Simulation summary

When monoclinic NaNiFeO4 (P2/m) is calculated with r2SCAN (remark: the magnetic order is undecided), the total magnetic moment per atom is 0.43 μB/atom.
We ran HSE06 on orthorhombic Rb2NaLiTe2 (Pccm) and found that its calculated band-gap energy is 2.98 eV.
We ran r2SCAN on LiMoAs2O7 (C2) and found that its formation energy is -1.59 eV per atom.
We ran r2SCAN on hexagonal Ta4C2N (P6_3/mmc) and found that its volume is 12.2 Å³/atom.